* Mg-doped polar orthorhombic ZrO2 (Pca2₁) with Mg on 3.12% of cation sites and charge-compensating vacancies on 1.56% of O sites, (111) film, +3% epitaxial strain, one Zr31MgO63 SQS supercell: r²SCAN+rVV10 (remark: the polar phase is strongly distorted) mean Born effective charge of Mg 2.29 e, mean Born effective charge of Zr 5.34 e, mean Born effective charge of O -2.66 e